First-principles data

Compound & Symmetry & System & Functional & Remark & Relative total energy (Fddd phase taken as zero) [meV/atom] \\
\hline
anatase-type tin dioxide & - & - & TPSS & doubtful: it includes the strain energy of another functional's geometry & -389.9 \\
niobium digermanide & #139 & input symmetry Immm & DFT (PBEsol) & doubtful: it includes the strain energy of another functional's geometry & 32.53 \\
alpha-quartz silica & - & - & non-SCC DFTB (tight binding) & - & -14.41 \\